Calculated properties

Cs2NaNiF6 (C2/m) was studied in r²SCAN+U (remark: the magnetic order is undecided), where its magnetic moment per atom equals 0.20 μB per atom.
4H-CrBaO3 was studied in r²SCAN+U, where its ρ_calc equals 6.14 g/cm3 and its total density of states (TDOS) at E_F equals 0.60 per eV per atom.
Within r2SCAN, Fe3Sr5O10 (P4/mmm, #123) is found to have a volume of 13.5 Å3/atom.
Cu4Mn3P3 (Cmcm, #63) was studied in r²SCAN+rVV10, where its ρ_calc equals 6.62 g/cm3, its decomposition energy (negative if stable) equals 0 meV atom⁻¹, its cohesive energy equals 4.11 eV per atom and its total density of states (TDOS) at E_F equals 0.17 per eV per atom.
PbPdEr (P-62m, #189) was studied in PBE, where its formation enthalpy equals -0.70 eV per atom.
Within G0W0 from HSE06, BiBaNa (P-62m, #189) (start: HSE06) is found to have a min. E_g^dir (G0W0, HSE06 start) of 1.30 eV and an E_g^dir − E_g (HSE06+G0W0) of 0.00 eV.
Rb2LiMoCl6 (P-6m2) was studied in r2SCAN, where its magnetic moment per atom equals 0.00 μB per atom.
Within r2SCAN, VMnMgO4 (Imma, #74) is found to have a calculated energy gap of 0.43 eV.